First-principles data

Formula & Symmetry & Case & Theory & Adsorption energy of CO by a learned potential, which relaxed the structure [eV] \\
\hline
trigonal GeRh3Zn2 & P-3m1 & (10-12) surface plane & learned potential, on a structure that it relaxed and DFT didn't & -1.73 \\